Simulation summary

At the harmonic transition-state theory on r²SCAN+rVV10//rev-vdW-DF2 level, the Langmuir–Hinshelwood step Al(CH3)3* + MoBr4* → Al(CH3)3Br* + MoBr3* on Mo(110) (remark: the same calculation in rev-vdW-DF2 missed its lab check on barriers; close to its periodic image, so may depend on the cell's size; only an estimate, as no saddle converged; a reactant or product has no intact minimum) shows a log10 k_fwd (s⁻¹ per site, unit coverages) at 200 °C of 9.3, a log10 k_fwd (s⁻¹ per site, unit coverages) at 300 °C of 9.9 and a log10 k_fwd (s⁻¹ per site, unit coverages) at 400 °C of 10.4.
At the harmonic transition-state theory on rev-vdW-DF2 level, the reaction Ru(Me-amd)* → Ru(CH3NC(CH3)NCH2)* + H* on Ru(0001) (Me-amd: N,N'-dimethylacetamidinate) (remark: this method missed its lab check on barriers) shows a log10 kf(200 °C) in s⁻¹ of 11.2, a log10 kf(300 °C) in s⁻¹ of 11.4, a log10 kf(400 °C) in s⁻¹ of 11.5 and a log10(k_rev/s⁻¹) at 300 °C, per site at unit coverages of 5.7.
At the harmonic transition-state theory on rev-vdW-DF2 level, the bond scission of adsorbed CH2CH2OH that gives CH2CHOH* and H* on rhodium (111) (remark: this method missed its lab check on barriers) shows a log10 kf(200 °C) in s⁻¹ of 8.6, a log10 kf(300 °C) in s⁻¹ of 9.4, a log10 kf(400 °C) in s⁻¹ of 9.9 and a log10(k_rev/s⁻¹) at 300 °C, per site at unit coverages of 5.8.
At the harmonic transition-state theory on RPBE//rev-vdW-DF2 level, the reaction Zn(Me-amd)(C2H5)* → Zn(C2H5)* + Me-amd* on Ir(111) (Me-amd: N,N'-dimethylacetamidinate) (remark: no saddle was found on the path) shows a log10 kf(200 °C) in s⁻¹ of 13.0, a log10 kf(300 °C) in s⁻¹ of 13.1, a log10 kf(400 °C) in s⁻¹ of 13.1, a log10(k_rev/s⁻¹) at 300 °C, per site at unit coverages of 1.1 and a base-10 logarithm of the reactive sticking coefficient at 300 °C of -4.1.
At the harmonic transition-state theory on rev-vdW-DF2 level, the reaction Ru(dmbd)(CO)* → Ru(dmbd)* + CO* on Al-terminated RuAl(100) (dmbd: 2,3-dimethylbutadiene) (remark: this method missed its lab check on barriers) shows a log10 kf(200 °C) in s⁻¹ of -7.3, a log10 kf(300 °C) in s⁻¹ of -3.8, a log10 kf(400 °C) in s⁻¹ of -1.2 and a log10(k_rev/s⁻¹) at 300 °C, per site at unit coverages of 8.5.